Relaxed structures from a DFT study of these cases:
- C on Si's site with added H near the interface of SiO2 on the polar faces of 4H-SiC
- C on Si's site near the interface of SiO2 on the polar faces of 4H-SiC

They can include metastable forms and reference structures, such as a clean host or a free molecule. Learned potentials proposed many of the starting structures, and made any amorphous part.

A periodic cell (C92H9O63Si119, charge -3), relaxed in r2SCAN:
283
Lattice="11.0972 0 0 -0.4268 11.089 0 -0.8096 0.6209 25.9901" pbc="T T T"
C 4.056 4.622 0.442
C 4.932 1.631 0.629
C 6.193 6.871 0.631
C 3.161 7.639 0.568
C 7.951 1.046 0.74
C 1.886 2.386 0.749
C 0.991 5.308 0.694
C 8.28 9.033 0.687
C 2.317 10.565 0.737
C 10.848 0.119 0.754
C 10.009 3.064 0.777
C 7.014 3.91 0.75
C 9.192 6.071 0.806
C 0.186 8.293 0.787
C 5.296 9.791 0.76
Si 2.8 5.867 1.141
Si 3.632 2.905 1.217
Si 6.586 2.202 1.339
Si 5.689 5.182 1.281
Si 7.857 7.321 1.335
Si 4.867 8.013 1.315
Si 1.903 8.817 1.32
Si 7.012 10.313 1.264
Si 4.043 11.026 1.345
Si 1.463 0.666 1.375
Si 0.612 3.596 1.372
Si 8.713 4.329 1.376
Si -0.206 6.582 1.419
Si 9.986 9.501 1.372
Si 9.629 1.375 1.491
C 4.45 6.337 2.957
C 5.612 5.221 3.146
C 2.902 5.883 3.061
C 6.572 2.188 3.226
C 3.62 2.893 3.151
C 0.636 3.638 3.247
C 7.883 7.319 3.221
C 4.842 7.911 3.169
C 1.912 8.799 3.214
C 10.001 9.522 3.25
C 7.006 10.29 3.182
C 4.042 10.997 3.228
C 1.472 0.665 3.251
C 9.595 1.395 3.323
C 8.697 4.374 3.251
C -0.18 6.567 3.273
Si 6.162 0.436 3.849
Si 3.193 1.164 3.846
Si 5.282 3.456 3.832
Si 2.388 4.169 3.81
Si 7.364 5.62 3.845
Si 1.572 7.052 3.839
Si 6.546 8.511 3.829
Si 0.22 1.906 3.907
Si 8.282 2.643 3.882
Si 10.438 4.853 3.878
Si 9.596 7.797 3.876
Si 3.627 9.227 3.853
Si 0.626 10.019 3.87
Si 8.712 10.742 3.89
H 4.439 6.344 4.837
C 6.17 0.414 5.745
C 5.31 3.386 5.748
C 2.351 4.126 5.734
C 7.435 5.594 5.747
C 1.505 7.062 5.745
C 6.586 8.553 5.74
C 3.188 1.163 5.753
C 0.202 1.894 5.785
C 8.295 2.629 5.763
C 10.441 4.844 5.76
C 9.588 7.796 5.763
C 3.613 9.285 5.758
C 0.626 10.019 5.768
C 8.723 10.748 5.771
C 4.459 6.34 5.927
Si 1.484 0.664 6.398
Si 9.577 1.393 6.383
Si 6.584 2.136 6.377
Si 3.613 2.891 6.388
Si 0.645 3.628 6.378
Si 8.724 4.36 6.364
Si 5.741 5.101 6.413
Si 2.752 5.835 6.43
Si -0.208 6.571 6.369
Si 7.862 7.32 6.368
Si 4.891 8.071 6.423
Si 1.915 8.785 6.387
Si 10.011 9.525 6.393
Si 7.013 10.271 6.389
Si 4.04 11.013 6.381
C 8.73 4.358 8.248
C 7.865 7.331 8.25
C 1.483 0.669 8.29
C 9.578 1.395 8.262
C 6.584 2.128 8.267
C 3.614 2.889 8.291
C 0.643 3.629 8.264
C 5.741 5.103 8.29
C 2.748 5.839 8.321
C -0.212 6.582 8.253
C 4.893 8.078 8.312
C 1.91 8.796 8.283
C 10.011 9.536 8.279
C 7.015 10.281 8.29
C 4.038 11.021 8.285
Si 9.163 6.11 8.845
Si 7.876 0.92 8.923
Si 4.882 1.653 8.946
Si 1.913 2.402 8.928
Si 10.035 3.115 8.864
Si 7.004 3.855 8.87
Si 4.037 4.609 8.94
Si 1.046 5.346 8.934
Si 6.17 6.833 8.916
Si 3.189 7.569 8.938
Si 0.2 8.306 8.907
Si 8.298 9.049 8.909
Si 5.312 9.794 8.942
Si 2.335 10.525 8.921
Si -0.661 11.265 8.909
C 10.047 3.109 10.73
C 7 3.853 10.723
C 9.161 6.118 10.699
C 7.882 0.932 10.842
C 1.913 2.416 10.834
C 4.038 4.617 10.841
C 1.047 5.349 10.845
C 6.173 6.835 10.814
C 3.193 7.576 10.846
C 0.2 8.304 10.795
C 8.297 9.058 10.802
C 5.314 9.796 10.848
C 2.331 10.531 10.815
C -0.663 11.277 10.798
C 4.885 1.651 10.869
Si 8.736 4.361 11.162
Si 1.474 0.682 11.417
Si 5.777 5.086 11.422
Si -0.268 6.573 11.422
Si 7.897 7.305 11.415
Si 1.895 8.807 11.432
Si 10.017 9.545 11.404
Si 9.6 1.437 11.466
Si 6.602 2.179 11.477
Si 3.613 2.903 11.507
Si 0.598 3.62 11.478
Si 2.763 5.846 11.468
Si 4.906 8.065 11.481
Si 7.027 10.288 11.453
Si 4.021 11.007 11.487
C 8.741 4.34 12.894
C 1.482 0.671 13.281
C 5.814 5.077 13.301
C -0.285 6.538 13.32
C 7.905 7.276 13.309
C 1.878 8.791 13.315
C 10.017 9.568 13.281
C 9.592 1.454 13.438
C 6.618 2.174 13.41
C 0.568 3.621 13.427
C 2.78 5.855 13.381
C 4.92 8.052 13.432
C 7.025 10.28 13.351
C 4.023 10.977 13.418
C 3.579 2.915 13.474
Si 9.599 7.82 13.844
Si 10.211 4.8 13.919
Si 7.63 5.45 13.869
Si 4.552 6.293 13.938
Si 1.414 7.066 13.915
Si 0.617 10.043 13.894
Si 8.735 10.789 13.942
Si 6.173 0.428 13.976
Si 3.164 1.146 13.965
Si 0.227 1.872 13.985
Si 8.358 2.863 13.955
Si 5.344 3.408 13.957
Si 2.249 4.185 14.047
Si 6.667 8.523 13.98
Si 3.558 9.214 14.038
C 8.731 4.405 15.216
H 1.259 7.136 15.365
O 9.547 7.957 15.491
O 6.038 0.411 15.602
O 2.962 1.024 15.608
O 5.478 3.606 15.614
O 4.748 6.155 15.586
O 6.987 8.576 15.626
O 0.676 10.205 15.552
O 8.741 10.529 15.585
O 0.425 1.653 15.668
O 2.039 4.447 15.683
O 3.326 8.944 15.672
Si 8.494 9.013 16.131
Si 1.531 0.545 16.219
H 8.716 4.45 16.302
Si 5.178 4.902 16.526
H 10.371 1.719 17.046
Si 6.2 0.743 17.149
Si 2.409 5.12 17.106
O 2.433 6.738 17.132
Si 3.074 8.233 17.113
O 7.415 1.788 17.337
O 3.89 4.575 17.463
O 6.275 5.264 17.664
O 8.753 8.96 17.71
O 4.862 1.448 17.755
O 4.536 8.163 17.797
O 1.228 11.501 17.83
O 10 1.53 17.924
O 6.062 10.41 17.895
O 2.093 9.093 18.083
O 1.491 4.564 18.325
Si 8.596 2.145 18.374
O 8.715 3.763 18.539
Si 5.566 9.059 18.641
O 8.938 6.477 18.709
Si 8.384 7.987 18.935
Si 1.476 10.322 18.936
O 6.772 8.065 19.055
Si 4.542 2.205 19.152
O 2.978 2.582 19.294
Si 5.869 5.027 19.251
O 5.475 3.472 19.437
Si 8.688 5.072 19.491
Si 1.868 3.692 19.648
O 0.055 10.016 19.638
H 4.827 5.928 19.733
O 8.166 1.433 19.767
O 4.83 9.532 19.987
O 7.212 5.224 20.141
O 0.508 2.991 20.188
O 2.493 10.662 20.177
O 4.96 1.147 20.294
O 9.04 8.586 20.273
O 9.788 4.869 20.651
Si 4.048 10.751 20.68
Si 10.089 9.688 20.811
O 2.423 4.641 20.865
Si 8.661 1.158 21.275
Si -0.528 3.599 21.295
O 9.253 10.983 21.304
O 9.509 2.471 21.718
O 1.031 6.682 21.725
O -0.225 9.019 22.055
O 7.336 0.924 22.189
Si 1.647 5.243 22.167
O 4.521 10.653 22.223
O 0.409 4.207 22.486
Si 0.193 7.628 22.746
Si 5.617 11.52 23.072
O 9.954 6.8 23.181
O 2.541 5.506 23.476
O 5.207 1.571 23.806
O 1.164 7.913 24.001
O 8.823 4.465 24.079
O 4.125 3.7 24.175
O 5.074 6.01 24.245
O 3.947 8.211 24.221
O 6.687 8.27 24.215
O 2.62 1.596 24.343
O 9.751 2.046 24.308
O 2.363 10.13 24.281
O 8.71 10.393 24.314
O 6.171 10.666 24.301
O -0.006 11.269 24.314
Si 9.58 5.882 24.463
Si 3.692 5.174 24.588
Si 4.074 2.215 24.746
Si 2.451 8.579 24.74
Si 5.333 7.527 24.78
Si 7.324 9.675 24.831
Si 1.497 11.332 24.894
Si 9.629 11.643 24.89
Si 8.785 3.136 25.052
O -0.098 5.667 25.246
O 7.436 2.15 25.317
O 8.544 6.777 25.337
H 0.992 3.019 25.644
H 6.249 4.507 25.646
H -0.648 8.869 25.682
H 4.455 10.436 25.658

A periodic cell (C92H9O63Si119, charge -1), relaxed in r2SCAN:
283
Lattice="11.0972 0 0 -0.4268 11.089 0 -0.8096 0.6209 25.9901" pbc="T T T"
C 4.058 4.619 0.448
C 4.932 1.631 0.639
C 6.192 6.869 0.634
C 3.162 7.636 0.571
C 7.952 1.042 0.741
C 0.991 5.306 0.697
C 8.28 9.029 0.69
C 2.318 10.561 0.744
C 10.849 0.116 0.758
C 1.884 2.383 0.754
C 10.01 3.06 0.785
C 7.016 3.908 0.758
C 9.194 6.071 0.813
C 0.186 8.292 0.793
C 5.296 9.79 0.763
Si 2.8 5.865 1.141
Si 3.628 2.905 1.212
Si 6.59 2.197 1.337
Si 5.691 5.18 1.276
Si 7.855 7.319 1.331
Si 4.867 8.012 1.312
Si 1.906 8.812 1.319
Si 7.014 10.309 1.257
Si 4.043 11.023 1.347
Si 1.462 0.663 1.37
Si 0.613 3.596 1.369
Si 8.716 4.327 1.379
Si -0.204 6.58 1.419
Si 9.984 9.499 1.367
Si 9.627 1.371 1.49
C 4.449 6.337 2.97
C 5.61 5.222 3.147
C 2.905 5.884 3.067
C 6.575 2.187 3.232
C 3.621 2.893 3.155
C 7.881 7.318 3.225
C 4.841 7.908 3.171
C 1.912 8.798 3.22
C 7.006 10.29 3.186
C 4.042 10.996 3.233
C 1.472 0.666 3.254
C 9.596 1.393 3.328
C 0.638 3.638 3.253
C 8.699 4.374 3.258
C -0.178 6.566 3.278
C 10.002 9.52 3.252
Si 6.161 0.436 3.847
Si 3.195 1.165 3.845
Si 5.283 3.458 3.83
Si 2.391 4.173 3.806
Si 7.365 5.619 3.842
Si 1.573 7.053 3.837
Si 6.544 8.513 3.823
Si 0.22 1.908 3.907
Si 8.285 2.646 3.879
Si 10.439 4.854 3.877
Si 9.597 7.796 3.875
Si 3.629 9.229 3.851
Si 0.627 10.019 3.87
Si 8.714 10.74 3.886
H 4.44 6.353 4.839
C 6.17 0.42 5.749
C 2.353 4.133 5.739
C 6.587 8.559 5.741
C 3.188 1.172 5.757
C 0.205 1.9 5.789
C 8.296 2.635 5.767
C 5.31 3.392 5.75
C 10.443 4.851 5.765
C 7.435 5.6 5.752
C 1.507 7.071 5.752
C 9.588 7.805 5.766
C 3.614 9.294 5.765
C 0.626 10.027 5.772
C 8.725 10.754 5.774
C 4.461 6.348 5.93
Si 1.486 0.669 6.394
Si 9.579 1.398 6.375
Si 6.582 2.143 6.37
Si 3.616 2.897 6.384
Si 0.646 3.634 6.371
Si 8.725 4.367 6.365
Si 5.74 5.106 6.406
Si 2.756 5.842 6.428
Si -0.208 6.579 6.363
Si 7.864 7.327 6.361
Si 4.892 8.079 6.419
Si 1.915 8.794 6.388
Si 10.013 9.53 6.391
Si 7.014 10.275 6.385
Si 4.039 11.021 6.381
C 7.864 7.334 8.248
C 1.481 0.672 8.294
C 9.579 1.393 8.258
C 6.584 2.13 8.265
C 3.615 2.888 8.295
C 0.646 3.631 8.262
C 8.732 4.359 8.255
C 5.739 5.105 8.289
C 2.749 5.84 8.324
C -0.211 6.582 8.252
C 4.892 8.079 8.311
C 1.909 8.798 8.29
C 10.013 9.537 8.284
C 7.016 10.282 8.29
C 4.037 11.023 8.292
Si 9.164 6.116 8.832
Si 7.876 0.919 8.914
Si 4.885 1.654 8.941
Si 1.911 2.404 8.926
Si 10.041 3.109 8.851
Si 7 3.855 8.858
Si 4.036 4.608 8.937
Si 1.048 5.346 8.928
Si 6.168 6.834 8.909
Si 3.19 7.57 8.936
Si 0.2 8.302 8.905
Si 8.298 9.048 8.906
Si 5.313 9.793 8.94
Si 2.334 10.525 8.918
Si -0.662 11.268 8.907
C 10.052 3.096 10.72
C 6.99 3.845 10.712
C 9.162 6.12 10.688
C 7.88 0.923 10.835
C 1.908 2.411 10.841
C 4.039 4.61 10.848
C 1.047 5.343 10.842
C 6.169 6.832 10.81
C 3.193 7.571 10.845
C 0.194 8.296 10.803
C 8.297 9.047 10.809
C 5.312 9.791 10.847
C 2.328 10.527 10.814
C -0.666 11.275 10.807
C 4.882 1.652 10.88
Si 8.736 4.355 11.119
Si 1.473 0.677 11.419
Si 5.774 5.092 11.408
Si -0.259 6.563 11.413
Si 7.884 7.301 11.404
Si 1.896 8.802 11.432
Si 10.014 9.545 11.407
Si 9.588 1.427 11.459
Si 6.608 2.163 11.464
Si 3.602 2.901 11.511
Si 0.603 3.622 11.468
Si 2.763 5.845 11.471
Si 4.903 8.064 11.48
Si 7.023 10.282 11.454
Si 4.022 11.002 11.491
C 8.742 4.341 12.846
C 1.476 0.678 13.281
C 5.817 5.081 13.294
C -0.285 6.537 13.32
C 7.902 7.273 13.306
C 1.877 8.799 13.311
C 10.016 9.561 13.282
C 7.022 10.281 13.347
C 9.585 1.454 13.446
C 6.621 2.175 13.404
C 0.565 3.626 13.427
C 2.783 5.86 13.381
C 4.919 8.056 13.428
C 4.018 10.982 13.417
C 3.583 2.92 13.48
Si 7.638 5.439 13.82
Si 8.357 2.88 13.9
Si 10.197 4.795 13.873
Si 4.554 6.299 13.943
Si 1.42 7.075 13.915
Si 9.597 7.818 13.869
Si 0.617 10.047 13.902
Si 8.73 10.78 13.947
Si 6.168 0.427 13.979
Si 3.163 1.148 13.978
Si 0.226 1.875 14.008
Si 5.348 3.412 13.981
Si 6.662 8.528 13.982
Si 3.555 9.218 14.048
Si 2.247 4.194 14.056
C 8.721 4.407 15.171
H 1.259 7.152 15.362
O 9.539 7.953 15.503
O 6.05 0.423 15.597
O 2.957 1.028 15.613
O 5.505 3.62 15.618
O 4.785 6.162 15.577
O 6.987 8.568 15.619
O 0.669 10.214 15.552
O 8.735 10.525 15.584
O 0.429 1.662 15.673
O 1.991 4.476 15.676
O 3.321 8.943 15.668
Si 1.531 0.546 16.239
Si 8.485 9.014 16.151
H 8.7 4.447 16.257
Si 5.178 4.91 16.541
H 10.391 1.748 17.094
Si 2.391 5.127 17.112
O 2.434 6.744 17.115
Si 3.074 8.24 17.124
Si 6.214 0.743 17.156
O 7.439 1.782 17.317
O 3.872 4.566 17.431
O 6.267 5.276 17.674
O 8.748 8.962 17.72
O 4.877 1.451 17.755
O 4.539 8.168 17.791
O 1.224 11.503 17.84
O 6.073 10.402 17.881
O 10.005 1.525 17.953
O 2.089 9.102 18.08
O 1.483 4.568 18.329
Si 8.596 2.149 18.387
O 8.713 3.771 18.517
Si 5.568 9.06 18.645
O 8.938 6.477 18.702
Si 8.382 7.984 18.95
Si 1.47 10.321 18.952
O 6.769 8.061 19.056
Si 4.544 2.206 19.155
O 2.98 2.59 19.276
Si 5.874 5.031 19.27
O 5.476 3.476 19.426
Si 8.695 5.071 19.488
O 0.048 10.011 19.639
Si 1.868 3.691 19.654
H 4.827 5.928 19.745
O 8.146 1.447 19.774
O 4.828 9.543 19.981
O 7.223 5.221 20.146
O 0.513 2.982 20.192
O 2.489 10.662 20.186
O 4.954 1.151 20.298
O 9.038 8.581 20.284
O 9.8 4.862 20.64
Si 4.045 10.754 20.687
Si 10.083 9.689 20.818
O 2.425 4.643 20.866
Si 8.655 1.161 21.279
Si -0.523 3.594 21.296
O 9.244 10.985 21.299
O 9.508 2.472 21.721
O 1.033 6.685 21.729
O -0.228 9.025 22.063
O 7.336 0.925 22.2
Si 1.647 5.244 22.168
O 4.522 10.651 22.227
O 0.409 4.208 22.489
Si 0.192 7.631 22.746
Si 5.618 11.516 23.076
O 9.955 6.8 23.186
O 2.54 5.505 23.481
O 5.209 1.562 23.821
O 1.16 7.913 24.009
O 8.819 4.466 24.091
O 4.131 3.698 24.187
O 3.949 8.207 24.227
O 6.693 8.261 24.22
O 9.756 2.045 24.314
O 5.078 6.004 24.254
O 2.372 10.13 24.29
O 8.713 10.388 24.32
O 6.17 10.66 24.31
O -0.004 11.261 24.321
O 2.619 1.597 24.358
Si 9.582 5.882 24.464
Si 3.693 5.172 24.584
Si 4.075 2.212 24.748
Si 2.452 8.576 24.735
Si 5.335 7.524 24.777
Si 7.326 9.669 24.827
Si 1.498 11.328 24.894
Si 9.63 11.64 24.887
Si 8.787 3.133 25.051
O 7.441 2.142 25.325
O -0.097 5.659 25.254
O 8.551 6.775 25.348
H 0.99 3.015 25.649
H 6.251 4.507 25.653
H -0.646 8.867 25.688
H 4.454 10.436 25.661

A periodic cell (C92H9O63Si119, charge -1), relaxed in r2SCAN:
283
Lattice="11.0972 0 0 -0.4268 11.089 0 -0.8096 0.6209 25.9901" pbc="T T T"
C 4.089 4.616 0.523
C 3.179 7.608 0.646
C 7.991 0.988 0.735
C 4.952 1.603 0.65
C 7.096 3.826 0.68
C 6.167 6.823 0.72
C 8.289 8.992 0.705
C 10.872 0.081 0.762
C 1.915 2.363 0.762
C 10.062 3.016 0.792
C 1.014 5.29 0.789
C 9.207 6.035 0.822
C 0.194 8.264 0.809
C 5.308 9.751 0.849
C 2.331 10.54 0.765
Si 3.653 2.885 1.245
Si 6.635 2.138 1.329
Si 5.815 5.05 1.288
Si 2.818 5.855 1.254
Si 7.042 10.269 1.294
Si 1.477 0.646 1.381
Si 0.646 3.562 1.403
Si 8.769 4.276 1.38
Si 7.861 7.283 1.362
Si 4.867 8.007 1.416
Si 1.899 8.803 1.357
Si 9.991 9.473 1.381
Si 4.047 11.015 1.377
Si 9.656 1.332 1.499
Si -0.21 6.566 1.458
C 5.959 4.881 3.08
C 6.637 2.06 3.218
C 3.651 2.898 3.164
C 7.871 7.279 3.237
C 1.877 8.824 3.242
C 7.016 10.232 3.209
C 4.03 11.032 3.25
C 1.477 0.669 3.262
C 9.625 1.358 3.333
C 0.691 3.626 3.277
C 8.817 4.311 3.253
C 2.835 5.967 3.256
C -0.222 6.57 3.304
C 4.746 7.978 3.325
C 9.992 9.504 3.262
H 4.916 5.903 3.614
Si 5.378 3.347 3.791
Si 2.422 4.173 3.846
Si 7.469 5.52 3.806
Si 6.179 0.38 3.855
Si 3.194 1.19 3.853
Si 0.234 1.903 3.918
Si 8.319 2.604 3.871
Si 10.486 4.831 3.889
Si 1.482 7.1 3.876
Si 9.565 7.786 3.888
Si 6.54 8.481 3.857
Si 3.571 9.318 3.882
Si 0.602 10.034 3.88
Si 8.714 10.719 3.898
C 4.153 6.632 3.978
C 4.357 6.431 5.59
C 5.312 3.373 5.71
C 7.441 5.59 5.714
C 6.16 0.411 5.753
C 3.173 1.188 5.76
C 0.196 1.905 5.795
C 8.294 2.627 5.76
C 2.346 4.141 5.752
C 10.442 4.852 5.772
C 1.452 7.1 5.766
C 9.562 7.811 5.774
C 6.566 8.554 5.751
C 3.573 9.336 5.774
C 0.6 10.043 5.779
C 8.71 10.752 5.781
Si 5.688 5.144 6.234
Si 7.844 7.315 6.35
Si 1.473 0.679 6.4
Si 9.57 1.397 6.376
Si 6.577 2.142 6.357
Si 3.617 2.906 6.372
Si 0.639 3.638 6.377
Si 8.716 4.362 6.353
Si 2.734 5.879 6.365
Si -0.241 6.586 6.374
Si 4.842 8.087 6.354
Si 1.883 8.816 6.397
Si 9.993 9.533 6.397
Si 6.999 10.271 6.389
Si 4.022 11.043 6.389
C 6.568 2.138 8.25
C 8.715 4.367 8.24
C 5.691 5.14 8.177
C 7.844 7.337 8.234
C 1.465 0.682 8.295
C 9.565 1.4 8.255
C 3.603 2.898 8.281
C 0.631 3.639 8.261
C 2.741 5.862 8.274
C -0.234 6.592 8.254
C 4.861 8.077 8.259
C 1.886 8.813 8.291
C 9.994 9.544 8.287
C 6.998 10.287 8.287
C 4.019 11.036 8.291
Si 10.022 3.117 8.844
Si 6.964 3.882 8.8
Si 9.142 6.122 8.824
Si 7.859 0.93 8.906
Si 4.87 1.667 8.931
Si 1.899 2.414 8.919
Si 4.018 4.627 8.892
Si 1.037 5.359 8.905
Si 6.14 6.841 8.864
Si 3.169 7.58 8.914
Si 0.179 8.311 8.905
Si 8.278 9.052 8.898
Si 5.291 9.795 8.915
Si 2.316 10.537 8.918
Si -0.679 11.276 8.906
C 10.033 3.107 10.711
C 6.961 3.868 10.667
C 9.143 6.13 10.677
C 7.861 0.935 10.824
C 1.892 2.421 10.832
C 4.021 4.624 10.814
C 1.035 5.355 10.822
C 6.146 6.841 10.775
C 3.174 7.581 10.826
C 0.175 8.307 10.8
C 8.278 9.056 10.8
C 5.292 9.796 10.826
C 2.311 10.537 10.811
C -0.684 11.286 10.804
C 4.864 1.663 10.867
Si 8.71 4.366 11.096
Si 1.456 0.688 11.413
Si 6.588 2.181 11.44
Si 5.751 5.107 11.381
Si -0.276 6.572 11.398
Si 7.861 7.31 11.384
Si 1.879 8.812 11.424
Si 9.995 9.554 11.4
Si 7.003 10.292 11.439
Si 9.57 1.438 11.45
Si 3.586 2.916 11.493
Si 0.587 3.633 11.454
Si 2.748 5.855 11.452
Si 4.884 8.071 11.459
Si 4.006 11.011 11.479
C 8.717 4.348 12.824
C 1.459 0.689 13.275
C 5.796 5.092 13.268
C -0.304 6.544 13.305
C 7.881 7.282 13.288
C 1.861 8.808 13.303
C 9.999 9.57 13.275
C 7.004 10.291 13.333
C 9.567 1.464 13.438
C 6.602 2.19 13.381
C 0.547 3.637 13.416
C 2.766 5.869 13.365
C 4.902 8.066 13.41
C 4.004 10.993 13.408
C 3.566 2.933 13.465
Si 7.616 5.449 13.799
Si 8.336 2.89 13.883
Si 10.175 4.803 13.853
Si 4.537 6.309 13.925
Si 1.403 7.082 13.902
Si 9.577 7.825 13.853
Si 0.601 10.056 13.895
Si 8.712 10.789 13.937
Si 6.154 0.442 13.965
Si 3.147 1.16 13.967
Si 0.208 1.885 14
Si 5.331 3.424 13.961
Si 2.23 4.206 14.047
Si 6.644 8.538 13.967
Si 3.541 9.227 14.037
C 8.698 4.418 15.151
H 1.244 7.154 15.351
O 9.518 7.956 15.487
O 0.656 10.223 15.545
O 6.053 0.453 15.586
O 2.943 1.041 15.602
O 5.498 3.633 15.597
O 4.777 6.173 15.558
O 6.97 8.576 15.605
O 8.716 10.532 15.573
O 0.413 1.671 15.666
O 1.981 4.489 15.669
O 3.317 8.954 15.66
Si 8.469 9.019 16.138
Si 1.518 0.557 16.231
H 8.679 4.459 16.237
Si 5.175 4.923 16.523
Si 6.209 0.758 17.149
H 10.378 1.752 17.095
Si 2.389 5.14 17.105
O 2.433 6.758 17.104
Si 3.071 8.254 17.117
O 7.431 1.796 17.335
O 3.871 4.578 17.416
O 4.867 1.46 17.747
O 6.267 5.291 17.653
O 8.742 8.967 17.706
O 4.533 8.184 17.792
O 1.215 11.512 17.833
O 6.068 10.413 17.866
O 10 1.53 17.958
O 2.086 9.115 18.074
O 1.494 4.592 18.337
Si 8.594 2.156 18.4
O 8.717 3.779 18.531
Si 5.568 9.075 18.642
O 8.942 6.49 18.708
Si 8.383 7.997 18.945
Si 1.474 10.336 18.948
Si 4.545 2.222 19.146
O 6.769 8.074 19.051
Si 5.875 5.047 19.249
O 2.982 2.606 19.279
O 5.48 3.491 19.406
Si 8.696 5.085 19.495
Si 1.876 3.712 19.662
H 4.824 5.942 19.721
O 0.061 10.02 19.656
O 8.155 1.451 19.79
O 4.844 9.564 19.985
O 7.217 5.239 20.136
O 0.517 3.01 20.198
O 2.502 10.683 20.174
O 4.966 1.173 20.292
O 9.038 8.602 20.277
O 9.793 4.88 20.656
Si 4.055 10.778 20.683
Si 10.092 9.694 20.829
O 2.441 4.652 20.883
Si 8.668 1.168 21.295
Si -0.519 3.615 21.307
O 9.263 10.995 21.319
O 9.516 2.486 21.731
O 1.073 6.704 21.754
O -0.23 9.014 22.076
O 7.353 0.922 22.224
Si 1.668 5.253 22.189
O 4.518 10.682 22.23
O 0.42 4.226 22.498
Si 0.219 7.636 22.772
Si 5.628 11.515 23.094
O 10.009 6.775 23.225
O 2.545 5.512 23.517
O 5.242 1.572 23.855
O 1.17 7.928 24.047
O 8.918 4.432 24.119
O 4.085 3.683 24.224
O 9.836 2.006 24.308
O 5.087 5.97 24.314
O 3.956 8.161 24.283
O 6.691 8.216 24.292
O 8.709 10.36 24.331
O 6.156 10.616 24.311
O 0.02 11.176 24.339
O 2.63 1.556 24.364
O 2.429 10.102 24.358
Si 9.65 5.861 24.508
Si 3.685 5.164 24.634
Si 4.076 2.191 24.767
Si 5.333 7.485 24.85
Si 2.469 8.545 24.794
Si 7.322 9.644 24.849
Si 1.518 11.293 24.918
Si 9.656 11.592 24.892
Si 8.866 3.084 25.058
O 7.538 2.053 25.321
O -0.027 5.694 25.327
O 8.58 6.738 25.361
H 6.376 4.379 25.581
H 1.018 3.001 25.658
H -0.638 8.834 25.704
H 4.452 10.33 25.746
